First-principles data

| Formula | System | Method | Remark | Result |
|---|---|---|---|---|
| a regular Si-Si bond with added F near the interface of SiO2 on Si0.5Ge0.5(001) strained to Si | 1.6 Å into the Si0.5Ge0.5 from interface 1 | r²SCAN | one site in one model; its depth differs with its charge; the same calculation in HSE06 missed its lab check | +1/-1 CTL relative to the Si0.5Ge0.5 VBM 0.11 eV |
| N on Ge's site near the interface of pseudomorphic Si0.5Ge0.5 on Si(001) | 3.1 Å into the Si0.5Ge0.5 from interface 1 | r²SCAN | one site in one model; the same calculation in HSE06 missed its lab check | 0/-1 CTL relative to the Si0.5Ge0.5 VBM 0.12 eV |